Calculated properties

monoclinic zirconia, Ca atom occupying a Zr lattice site neighboring an O vacancy defect, charge -1, spin 1/2, on the O site with 3 Zr at a mean 2.09 Å, about C1 symmetry, nucleus: Zr with 6 O at 2.04 to 2.26 Å, with the most spin
functional: DD-PBE0 on HSE06 geometries
remark: hardly checked against measurements for such a metal; the orbital term is left out, and may be large; the isotropic part lacks core polarization
anisotropic component (A∥ − A_iso)/2 of the ⁹¹Zr hyperfine tensor: -16.0 MHz

HZO (HfZrO4) in Pc, N atom occupying an O lattice site neighboring a W atom occupying a Hf lattice site, polar orthorhombic phase, Hf and Zr in alternate (001) planes, charge -1, spin 1, on the O site with 2 Hf and 2 Zr at a mean 2.19 Å, about C1 symmetry, nucleus: Zr with 6 O at 2.11 to 2.33 Å and 1 N at 2.18 Å, 3.35 Å from the atom with the most spin
functional: DD-PBE0 on HSE06 geometries
remark: hardly checked against measurements for such a metal; the isotropic part lacks core polarization
anisotropic component (A∥ − A_iso)/2 of the ⁹¹Zr hyperfine tensor: -0.70 MHz

o-hafnium oxide in Pca2_1, F atom occupying an O lattice site neighboring a Zr atom occupying a Hf lattice site, charge 0, spin 1/2, on the O site with 3 Hf at a mean 2.10 Å, about C1 symmetry, nucleus: Zr with 6 O at 2.10 to 2.38 Å and 1 F at 2.21 Å, part of the defect and with the most spin
functional: PBEsol on HSE06 geometries
remark: hardly checked against measurements for such a metal; the electron may be partly the host's own; the orbital term is left out, and may be large; the isotropic part lacks core polarization
anisotropic component (A∥ − A_iso)/2 of the ⁹¹Zr hyperfine tensor: -12.9 MHz